Simulation summary

[a mean-field microkinetic model on rev-vdW-DF2 (worse than guessing on published processes)] thermal ALD of NbSi2 on Si-terminated NbSi2(10-12) using NbI5, Si2Cl6 and H2 in sequence, doses: 10 Pa for 2 s then 100 Pa for 10 s then 100 Pa for 10 s, with 5 s purges (remark: this model missed its lab check; saturation is unsure, as dense layers rebuild the surface; etching; that may be false, as this functional puts deposition too far uphill; the amount may depend on the film's assumed reach): net Nb atom uptake per ALD cycle at 200 °C = -5.0 atoms/nm², net Si atom uptake per ALD cycle at 200 °C = -10 atoms/nm², net Nb atom uptake per ALD cycle at 300 °C = -5.0 atoms/nm², net Si atom uptake per ALD cycle at 300 °C = -10 atoms/nm², net Nb atom uptake per ALD cycle at 400 °C = -5.0 atoms/nm², net Si atom uptake per ALD cycle at 400 °C = -10 atoms/nm²